Simulation summary

Within r2SCAN meta-GGA, rhombohedral Ba$_3$Pd$_2$Ag$_7$ (R$\bar{3}$m) is found to have a formation energy of -0.24 eV per atom. The S$_\text{Se}$ (q = 0) defect (site 3 of 3) in monoclinic Cd$_3$ZnSSe$_3$ (Pm) (supercell size: 32 atoms, reference: pure elements) was studied in HSE06 hybrid DFT, where its formation energy equals -0.11 eV. InGaAl2B2Sb6 (C2) was studied in HISS, where its hole mass (harmonic mean over directions) equals 0.166 m_e, its highest zone-centre vibration of the computed cell equals 530.2 cm⁻¹ and its energy of mixing from InAlBSb3 and GaAlBSb3 in the Imm2 structure equals 4.689 meV/atom. The Ca$_\text{Y}$ defect (17-fold site) in monoclinic Y$_3$Ag$_3$Ga$_8$ (C2/m) (1 of 6 replaced) was studied in HSE06 hybrid DFT, where its density of states within about 0.4 eV of the Fermi level equals 0.189 states/eV per atom. Ta2Nb4CN5 (C2/m) was studied in DFT (PBEsol), where its volume equals 10.5 Å³ per atom. The Bi$_\text{Pd}$ defect in cubic Pd$_3$In$_7$ (Im$\bar{3}$m) (1 of 12 replaced) was studied in r2SCAN meta-GGA (remark: doubtful), where its substitution energy equals 2.84 eV. orthorhombic BaAg$_2$Te$_2$ (Pnma) was studied in DFT (PBEsol), where its formation energy equals -0.78 eV per atom. Within HSE06 hybrid DFT, the Si$_\text{i}$ (q = 0) defect in orthorhombic ordered Ge$_{0.6}$Si$_{0.4}$ (Imm2) (30-atom host supercell) is found to have a theoretical widest gap near the Fermi level of 0.287 eV and a theoretical gap between filled and empty levels of 0.000 eV. When Ge0.6Si0.4 (alloy, amorphous) is measured, the optical gap is 1.41 eV (film, hydrogenated alloy). Within vdW-DF-C09, the W$_\text{Bi}$ defect in tetragonal Cu$_3$BiSe$_4$ (I$\bar{4}$2m) (1 of 4 replaced) is found to have a density of states within about 0.4 eV of the Fermi level of 0.507 states/eV per atom. Within HSEsol, the (101) surface plane of tetragonal Hf$_2$Rh$_2$In (P4/mbm) (thickness t = 10.3 Å) (remark: doubtful) is found to have a density of states within about 0.2 eV of the Fermi level of 0.481 states/eV per atom. Within DFT (PBEsol), the (11-20) surface of Au2CuSn3 (P6322) (7.4 Å film) is found to have a theoretical band gap of 0.00 eV. AlGa3Bi4S8 (P-1) was studied in r2SCAN meta-GGA (remark: doubtful: it includes the strain energy of another functional's geometry), where its formation energy equals -0.60 eV per atom. Sn4O3Se3Te2 (Pm) was studied in DFT (PBEsol), where its density of states within about 0.4 eV of the Fermi level equals 0.224 states/eV per atom. monoclinic Au$_6$AgIn$_3$ (P2$_1$/m) was studied in HSE06 hybrid DFT, where its density of states within about 0.4 eV of the Fermi level equals 0.252 states/eV per atom. The (311) surface plane of cubic chromium (Cr) (Im$\bar{3}$m) (thickness t = 11.5 Å) was studied in MACE-MPA-0 (machine-learned potential), where its surface energy equals 3.71 J/m². Experiment gives Cr (Im-3m) a mean surface energy of 2.3 J/m² (at the melting point). orthorhombic Ta$_4$Mo$_2$Zn$_3$Ga (Amm2) was studied in BLYP (remark: doubtful: it includes the strain energy of another functional's geometry), where its energy of mixing from Ta2MoGa2 and Ta2MoZn2 in the P4/mbm structure equals -21.30 meV/atom.